Computed values

CdCSe$_{3}$ (R$\bar{3}$c) by r2SCAN → electron effective mass m* 0.34 m_e
Ba$_{3}$ZnCd$_{2}$ (P$\bar{3}$m1) by LDA → DOS within ~0.4 eV of E$_{F}$ 0.793 states/eV per atom, G$_{H}$ 16.35 GPa, VRH Young's modulus 41.13 GPa, highest zone-center phonon frequency of the computed cell 100.6 cm^-1, ΔE$_{mix}$ vs. Pm$\bar{3}$m BaCd and Pm$\bar{3}$m BaZn 5.734 meV/atom, ν (Hill average) 0.258
CdZnSe$_{2}$ (P$\bar{4}$m2), -3% [001] uniaxial strain, lateral dimensions fixed by PBE+D3 → energy difference ΔE with respect to the unstrained lattice 4.890 meV/atom, σ (uniaxial, tension positive) -2.322 GPa
Hf$_{2}$Ge (I4/mcm), at 6 GPa by PBEsol → ρ$_{0λ}$ along c 10.57 10⁻¹⁶ Ω m²
aluminium antimonide, +3% equibiaxial strain in (110), other strain components zero by mBJ → calculated E$_{g}$^dir 1.584 eV; vs lab value: AlSb (F-43m): smallest direct gap 2.22 eV (single crystal, 300 K, p-type, electroreflectance)
CsAu (Pm-3m), -1% biaxial strain in the (001) plane by PBEsol → ρ 7.748 g/cc, mean nearest-neighbor separation 3.581 Å, d$_{min}$(Cs–first shell) 3.581 Å, largest Cs–ligand distance in the first coordination shell 3.581 Å, out-of-plane strain normal to (001) 1.081 %; vs lab value: unstrained CsAu (CsCl type, Pm-3m): density 7.065 g/cm³
NbRuSi (F$\bar{4}$3m) by LDA (remark: without LO-TO splitting) → maximum zone-center phonon frequency (no LO-TO splitting) 272 cm^-1
In$_{2}$AlSb$_{3}$ (I$\bar{4}$m2), in the Ga$_{2}$AlSb$_{3}$ lattice by HSE06@PBE → calculated energy band gap 1.47 eV
LiBaAs (P$\bar{6}$m2), at 1 GPa by r2SCAN → electron effective mass m* 0.20 m_e
indium monoiodide (Cmcm), at 1 GPa by PBEsol → electron effective mass m* 0.16 m_e
TaVN$_{2}$ (P$\bar{6}$m2) by PET-OMAD-S (machine-learned potential) → B$_{0}$ 311 GPa
YRh$_{2}$Ge$_{2}$ (I4/mmm) by WC → DOS within ~0.2 eV of E$_{F}$ 0.495 states/eV per atom
HfRhCoAl (P4mm) by MACE-MPA-0 (machine-learned potential) → mean atomic volume 14.6 Å^3/atom
normal spinel magnesium aluminium oxide by PBEsol → calculated energy band gap 5.22 eV
Na (C2/m) by r2SCAN → e-ph coupling constant 0.173, mean free path of electrons at 300 K 48.01 nm; vs lab value: Na (Im-3m): electron–phonon coupling constant 0.16 (empirical, from tunnelling, Tc and specific heat)
YInN$_{2}$ (P$\bar{4}$m2) by PBE → elastic-constant Debye temperature T$_{D}$ 322.5 K
AuIn$_{2}$ (Fm$\bar{3}$m), at 2 GPa by r2SCAN → e-ph coupling constant 0.371, mean free path of electrons at 300 K 17.09 nm
antifluorite Rb2Te (Fm-3m) by PBEsol → lowest Γ-point phonon frequency excluding acoustic modes (imaginary reported as negative) 71.94 cm^-1
Rb (Im-3m), at 4 GPa by PBEsol → a-axis lattice constant 4.658 Å, ρ 2.808 g/cc, mean nearest-neighbor separation 4.034 Å, d$_{min}$(Rb–first shell) 4.034 Å, largest Rb–ligand distance in the first coordination shell 4.034 Å, ΔV/V -41.50 %; vs lab value: Rb (Im-3m) at ambient pressure: a = 5.585 Å; Rb (body-centered cubic, Im-3m) at ambient pressure: density 1.532 g/cm³
AlBN$_{2}$ (Pm), [010], [100] shear strain component = +1.8% by rev-vdW-DF2 → B$_{0}$ 137 GPa
3R-silver indium oxide by PBEsol → B$_{0}$ 125 GPa
Zr$_{2}$ScB$_{6}$ (R$\bar{3}$m) by TPSS → DOS within ~0.4 eV of E$_{F}$ 0.181 states/eV per atom
wurtzite InN (P63mc) by PBEsol on HSE06 bands + spin-orbit coupling → directionally averaged electron mobility at 300 K 4926 cm² V⁻¹ s⁻¹, electron mobility perpendicular to the c axis at 300 K 5154 cm² V⁻¹ s⁻¹, c-axis electron mobility μ$_{n}$ (300 K) 4472 cm² V⁻¹ s⁻¹, μ$_{h}$ (300 K, directional average) 51.60 cm² V⁻¹ s⁻¹, hole drift mobility μ$_{p}$ (⊥ c, T = 300 K) 56.64 cm² V⁻¹ s⁻¹, hole drift mobility μ$_{p}$ (∥ c, T = 300 K) 41.53 cm² V⁻¹ s⁻¹; vs lab value: electron mobility 3200 cm²/(V s) (wurtzite), electron mobility 3100 cm²/(V s) (300 K, Hall mobility, relatively pure samples), hole mobility 30 cm²/(V s) (wurtzite, 300 K)
fluorite-type AuGa$_{2}$ by MACE-MPA-0 (machine-learned potential) → B$_{0}$ 67 GPa